formula & symmetry & case & functional & result \\
\hline
AuInSn$_{2}$ & P4mm & - & GGA-PBEsol & length of lattice vector a 3.382 angstrom; lattice constant c 8.141 angstrom \\
Ba$_{2}$ZrSnO$_{6}$ & P4/mmm & point defect Bi$_{\mathrm{Zr}}$, substitution level 1/4 & r²SCAN & length of lattice vector a 4.204 angstrom; lattice constant c 8.357 angstrom; average distance from the dopant site to its 6 nearest neighbors 2.177 angstrom; volume change per atom 1.744 % \\
GeSi$_{2}$N$_{4}$ & I$\bar{4}$2d & point defect C$_{\mathrm{N}}$, substitution level 1/16 & GGA-PBE & length of lattice vector a 6.612 angstrom; lattice constant c 6.711 angstrom; average distance from the dopant site to its 3 nearest neighbors 1.862 angstrom; volume change per atom 1.153 % \\
Y$_{3}$Sc$_{2}$InN$_{6}$ & Pmm2 & point defect O$_{\mathrm{N}}$ (site 6 of 6), dopant: O, 8.33% & GGA-PBEsol & length of lattice vector a 3.315 angstrom; length of lattice vector b 4.741 angstrom; lattice constant c 9.885 angstrom; average distance from the dopant site to its 6 nearest neighbors 2.389 angstrom; volume change per atom -0.564 % \\